triclinic Fr₂CuCr₄O₁₄·2H₂O (P1̄) by r2SCAN+U shifted to the HSE06 gap => real part of the refractive index at 589 nm with the electric field 34° off the a axis 1.85, principal refractive index at 589 nm (35° from b) 1.92, n at 589 nm along the indicatrix axis 36° from the crystallographic c axis 1.95
tetragonal AgCd₂AlSe₄ (silver cadmium aluminum selenide) (I4̄2m) by r2SCAN+rVV10 shifted to the HSE06 gap => n_o(589 nm) 2.76, refractive index along the c axis at 589 nm 2.69
RbK2BiBr6 (R3) by r2SCAN shifted to the HSE06 gap+SOC => n_o(589 nm) 1.95, refractive index along the c axis at 589 nm 1.94
triclinic C₁₀H₉AgF₃N₃O₃S (P1̄) by r2SCAN+rVV10 shifted to the HSE06 gap => real part of the refractive index at 589 nm with the electric field 46° off the a axis 1.53, principal refractive index at 589 nm (39° from b) 1.74, real part of the refractive index at 589 nm with the electric field 45° off the a axis 1.76
tetragonal ordered BaHf₀.₂₅Ti₀.₇₅O₃ (I4mm) by r2SCAN shifted to the HSE06 gap => n_o(589 nm) 2.27, refractive index along the c axis at 589 nm 2.23
triclinic C₅H₈O₃S (P1̄) by r2SCAN+rVV10 shifted to the HSE06 gap => real part of the refractive index at 589 nm with the electric field 18° off the a axis 1.59, principal refractive index at 589 nm (38° from b) 1.63, principal refractive index at 589 nm (55° from b) 1.70
trigonal IrLaO₆Sb (P312) by r2SCAN shifted to the HSE06 gap => n_o(589 nm) 2.40, refractive index along the c axis at 589 nm 1.99
orthorhombic LiO₃ (lithium oxide) (Imm2) by r2SCAN shifted to the HSE06 gap => refractive index n_a at 589 nm 2.02, refractive index n_b at 589 nm 2.20, refractive index along the c axis at 589 nm 1.56
CsBaVF6 (Imma) by r2SCAN+U shifted to the HSE06 gap => refractive index n_a at 589 nm 1.47, refractive index n_b at 589 nm 1.51, refractive index along the c axis at 589 nm 1.51
monoclinic NaPdZr₂F₁₁ (sodium palladium zirconium fluoride) (C2/m) by r2SCAN shifted to the HSE06 gap => refractive index along the c axis at 589 nm 1.50, refractive index at 589 nm nearly normal to the ac plane 1.53, refractive index (589 nm, nearly ⊥ bc plane) 1.53
rhombohedral Rb₂LiPbF₆ (rubidium lithium lead fluoride) (R3̄m) by r2SCAN shifted to the HSE06 gap => n_o(589 nm) 1.53, refractive index along the c axis at 589 nm 1.55
rhombohedral CsKLiBi intermetallic (R3m) by r2SCAN+rVV10 shifted to the HSE06 gap => n_o(589 nm) 3.42, refractive index along the c axis at 589 nm 2.83
monoclinic ordered AgInTe₀.₅S₁.₅ (C2) by r2SCAN+rVV10 shifted to the HSE06 gap => refractive index (589 nm, nearly ⊥ bc plane) 2.79, refractive index n_b at 589 nm 2.87, n at 589 nm along the indicatrix axis 8° from the crystallographic c axis 2.90
monoclinic InORb₃S₂ (C2/m) by r2SCAN+rVV10 shifted to the HSE06 gap => n at 589 nm along the indicatrix axis 38° from the crystallographic c axis 1.85, real part of the refractive index at 589 nm with the electric field 47° off the a axis 1.94, refractive index n_b at 589 nm 1.98
monoclinic K₃Cu₃Ta₂S₈ (potassium copper tantalum sulfide) (C2/c) by r2SCAN+rVV10 shifted to the HSE06 gap => refractive index at 589 nm nearly normal to the ab plane 2.22, real part of the refractive index at 589 nm with the electric field 7° off the a axis 2.36, refractive index n_b at 589 nm 2.46
triclinic Li₃Mn₂Cr₂O₈ (lithium manganese chromium oxide) (P1̄) by r2SCAN+U shifted to the HSE06 gap => n at 589 nm along the indicatrix axis 51° from the crystallographic c axis 2.13, real part of the refractive index at 589 nm with the electric field 5° off the a axis 2.23, principal refractive index at 589 nm (13° from b) 2.29
BaSrSi (Pnma) by r2SCAN shifted to the HSE06 gap => refractive index n_a at 589 nm 4.06, refractive index n_b at 589 nm 3.80, refractive index along the c axis at 589 nm 3.91
monoclinic Fe₂(C₂O₄)(HPO₄)₂·4H₂O (P2₁/c) by r2SCAN+U+rVV10 shifted to the HSE06 gap => refractive index n_b at 589 nm 1.67, n at 589 nm along the indicatrix axis 22° from the crystallographic c axis 1.68, real part of the refractive index at 589 nm with the electric field 43° off the a axis 1.75
monoclinic Na₃SmEr₂Te₆ (sodium samarium erbium telluride) (C2/m) by r2SCAN+rVV10 shifted to the HSE06 gap => index of refraction at 589 nm for light polarized perpendicular to the ab-plane 2.73, refractive index n_b at 589 nm 3.05, refractive index n_a at 589 nm 3.05
trigonal CaIr₂P₂ (calcium iridium phosphide) (P3₂21) by r2SCAN shifted to the HSE06 gap => n_o(589 nm) 4.20, refractive index along the c axis at 589 nm 3.66
Sc2GeAt2 (R-3m) by r2SCAN+rVV10 shifted to the HSE06 gap => n_o(589 nm) 1.85, refractive index along the c axis at 589 nm 3.55
rhombohedral LiTb₂FeO₆ (lithium terbium iron oxide) (R3̄) by r2SCAN+U shifted to the HSE06 gap => n_o(589 nm) 2.75, refractive index along the c axis at 589 nm 2.76
parahopeite (Zn₃(PO₄)₂·4H₂O) by r2SCAN shifted to the HSE06 gap => principal refractive index at 589 nm (35° from b) 1.60, real part of the refractive index at 589 nm with the electric field 34° off the a axis 1.61, n at 589 nm along the indicatrix axis 18° from the crystallographic c axis 1.64
Ca9O2F14 (P-3) by r2SCAN shifted to the HSE06 gap => n_o(589 nm) 1.51, refractive index along the c axis at 589 nm 1.52
monoclinic AgHg₄F₁₀ (silver mercury fluoride) (C2/m) by r2SCAN shifted to the HSE06 gap => real part of the refractive index at 589 nm with the electric field 47° off the a axis 1.80, refractive index n_b at 589 nm 1.80, n at 589 nm along the indicatrix axis 41° from the crystallographic c axis 1.90
monoclinic Ag₃NiF₆ (silver nickel fluoride) (P2₁/c) by r2SCAN+U shifted to the HSE06 gap => real part of the refractive index at 589 nm with the electric field 49° off the a axis 1.84, n at 589 nm along the indicatrix axis 19° from the crystallographic c axis 1.62, refractive index n_b at 589 nm 2.47
monoclinic TlSr₂RuO₆ (thallium strontium ruthenium oxide) (C2/m) by r2SCAN shifted to the HSE06 gap => real part of the refractive index at 589 nm with the electric field 7° off the a axis 2.67, principal refractive index at 589 nm (29° from b) 2.72, n at 589 nm along the indicatrix axis 49° from the crystallographic c axis 2.75
monoclinic Rb₃NpO₄(OH)₂·H₂O (P2₁/c) by r2SCAN shifted to the HSE06 gap+SOC => refractive index (589 nm, nearly ⊥ bc plane) 1.67, refractive index n_b at 589 nm 1.72, n at 589 nm along the indicatrix axis 3° from the crystallographic c axis 1.79
C11H12N4S2 (P-1) by r2SCAN+rVV10 shifted to the HSE06 gap => n at 589 nm along the indicatrix axis 46° from the crystallographic c axis 1.61, real part of the refractive index at 589 nm with the electric field 36° off the a axis 2.01, principal refractive index at 589 nm (43° from b) 2.56
monoclinic K₂MoO₄ (potassium molybdenum oxide) (C2/m) by r2SCAN shifted to the HSE06 gap => refractive index at 589 nm nearly normal to the ab plane 1.77, refractive index n_b at 589 nm 1.79, real part of the refractive index at 589 nm with the electric field 9° off the a axis 1.79
orthorhombic C₄H₆MnO₅ (Pna2₁) by r2SCAN+U+rVV10 shifted to the HSE06 gap => refractive index n_a at 589 nm 1.62, refractive index n_b at 589 nm 1.59, refractive index along the c axis at 589 nm 1.58
monoclinic GeMnOSe (P2₁/c) by r2SCAN shifted to the HSE06 gap => refractive index n_b at 589 nm 2.95, n at 589 nm along the indicatrix axis 10° from the crystallographic c axis 3.22, real part of the refractive index at 589 nm with the electric field 21° off the a axis 3.47